DFT results

Ta2NbVO10 (Pm) by DFT (LDA) => energy of formation -3.0 eV per atom
AlAs<sub>6</sub>Ga<sub>5</sub> (P3m1, No. 156) by PET-OMAD-S (machine-learned potential) => energy of formation -0.3 eV per atom
Co<sub>4</sub>Fe<sub>3</sub>Pt (I4/mmm, No. 139) by DFT-r2SCAN (remark: doubtful: it includes the strain energy of another functional's geometry) => energy of formation -0.1 eV per atom
Se<sub>2</sub>SiTi (Pmm2, No. 25) by PET-MAD-S 1.6 (machine-learned potential) (remark: doubtful: it includes the strain energy of another functional's geometry) => energy of formation -0.5 eV per atom
Mg3ZnO4 (R-3m) by DFT-r2SCAN (remark: doubtful: it includes the strain energy of another functional's geometry) => energy of formation -2.7 eV per atom
Ag<sub>2</sub>Au<sub>3</sub>Cd<sub>3</sub>Pd<sub>4</sub> (P-3m1, No. 164) by DFT (LDA) (remark: doubtful: it includes the strain energy of another functional's geometry) => energy of formation -0.2 eV per atom
B<sub>8</sub>Mn<sub>3</sub>V<sub>9</sub> (P2/m, No. 10) by DFT-PBE => energy of formation -0.7 eV per atom
Au3SbBi2 (P3m1) by PET-OMAD-S (machine-learned potential) => energy of formation 0.3 eV per atom
kyanite (Al<sub>2</sub>O<sub>5</sub>Si) (P-1, No. 2) by DFT-r2SCAN (remark: doubtful: it includes the strain energy of another functional's geometry) => energy of formation -3.2 eV per atom [experimental value: formation enthalpy -3.361 eV/atom (kyanite, 298 K)]
LiCrAs2O7 (C2) by PBE+U => energy of formation -2.0 eV per atom
AlNb (Cmmm, No. 65) by DFT-PBEsol => energy of formation -0.3 eV per atom
CsF<sub>2</sub>IPb (P4/mmm, No. 123) by SevenNet-l3i5 (machine-learned potential) => energy of formation -2.0 eV per atom